Crystal, Space group, Theory, Computed band gap [eV]
Ge₄Sn₂SiC, Pm, DFT (LDA), 0.0